Computed values

formula; space group; system; theory; remark; result
InGa3P4; R3m; Si substituting for Ga (site 3 of 3), under +3% of biaxial strain in the (0001) plane ({111} on the underlying cubic axes), 1 in 12; vdW-DF-C09; doubtful: it includes the strain energy of another functional's geometry; substitution energy 1.1 eV
trigonal Ti2C; R-3m; -; DFT-LDA; -; "mean density of states in a window of roughly ±0.2 eV centred on EF 0.608 states/eV per atom; mean Fermi velocity ⟨vF⟩ 2.934 10⁵ m/s"
MgSn3O4; Pmm2; sheet, 2-layer-thick film; r2SCAN+rVV10; doubtful; ionisation energy 5.1 eV
Ga2AlN3; I-4m2; neutral Ga vacancy (V_{Ga}), 30-atom supercell; DFT (PBEsol); -; "mean outward displacement of first-shell atoms from the defect site 0.177 Å; maximum host-atom displacement 0.183 Å"
collapsed tetragonal CaFe2As2; -; -; DFT-LDA; -; V/N 15 Å³ per atom
Ir3Pd2Ni3Si4; Pm; -; r2SCAN meta-GGA; -; mean density of states in a window of roughly ±0.4 eV centred on EF 0.422 states/eV per atom
Li2VAlO4; Pmmn; -; DFT (PBEsol); -; V/N 10 Å³ per atom
vacancy-ordered double perovskite Cs2SnCl6; -; -; PET-OMat-S (machine-learned potential); -; ΔHf -1.7 eV atom⁻¹
AlGa7P7Sb; Cm; -; PBE+D3(BJ); -; ΔHf -0.3 eV atom⁻¹
CoCu2Al; P4mm; Pt replacing Cu (Pt_{Cu}) (next to 2 Al, 4 Co and 8 Cu), on 1 of 16 sublattice sites; r2SCAN meta-GGA; doubtful: it includes the strain energy of another functional's geometry; substitution energy -0.5 eV
Mn3Ir; P63/mmc; (0001) surface, 6.1 Å film; PET-OMat-S (machine-learned potential); -; surface energy 2.4 J/m²
NiCo2S4; I41/amd; -; DFT (PBEsol); -; mean density of states in a window of roughly ±0.4 eV centred on EF 0.565 states/eV per atom
Cd3Zn2S5; Cm; (010) surface, 8.1 Å film; DFT (PBE); -; ionisation energy 6.0 eV
Cd2SSe(11-20) slab; P3m1; 6.4 Å thick layer; HSE06@PBE; -; calculated band-gap energy 2.6 eV
Cd4Hg2STe5; P3m1; neutral Cd vacancy (V_{Cd}) (site 4 of 4), 36-site supercell, all Δμ = 0 relative to the elemental phases; DFT (PBE); -; E_form 2.7 eV
Ta2NbSi6; -; (001) film, ~13 Å slab cut parallel to {0001} of the hexagonal parent structure, with Mo occupying the outermost Ta sites; WC; -; mean density of states in a window of roughly ±0.2 eV centred on EF 0.478 states/eV per atom
GeSi3; R3m; Ga replacing Si (Ga_{Si}) (next to 4 Si), 8.33% gallium-substituted, +1% equibiaxial strain in (0001) ∥ cubic {111}; DFT (PBEsol); -; "lattice parameter a 3.927 Å; volumetric strain based on volume per atom 0.365 %"
Ti3WCN; Imm2; Mo replacing W (Mo_{W}), dopant: Mo, 12.5%; DFT (PBE); -; "lattice parameter a 4.144 Å; lattice parameter b 4.283 Å; lattice parameter c 8.712 Å; doped-site bond distance d_avg, averaged over the 3 nearest neighbours 2.071 Å; volumetric strain based on volume per atom 0.015 %"
WCuAl4(1 1 0) slab; Cmme; 9.0 Å thick layer; DFT (PBEsol); -; surface energy 1.5 J/m²
Bi3SbTe6; Cm; sheet, 1 layer; PBE+D3(BJ); -; EA 4.3 eV
delafossite AgInO2; R-3m; -; DFT (PBE); -; "G_VRH 31.09 GPa; Hill Young's modulus EH 85.13 GPa; elastic tensor component C11 156.0 GPa; elastic tensor component C12 63.95 GPa; elastic tensor component C13 73.69 GPa; elastic tensor component C33 277.4 GPa"
TiMoN2; P-6m2; neutral N vacancy (V_{N}), 36-site supercell, all Δμ = 0 relative to the elemental phases; PET-OMat-S (machine-learned potential); -; E_form 2.7 eV
Ti4O5(1 0 0) slab; I4/m; 13.3 Å thick layer; MACE-MPA-0 (machine-learned potential); -; surface energy 1.1 J/m²
face-centered cubic Rh; -; Cu at a substitutional site (Cu_{Rh}), on 1 of 27 sublattice sites; MACE-MPA-0 (machine-learned potential); -; substitution energy 0.3 eV